Task: estimate the r2SCAN result for orthorhombic Ag₅PdY₆ (space group Cmmm, #65).
Answer: electric field gradient V_zz at Pd 0.71 ×10²¹ V/m², EFG asymmetry (Pd) 0.01, magnitude of C_Q(Pd) 11.3 MHz and highest zero-field quadrupole resonance frequency of the Pd nuclei 3.39 MHz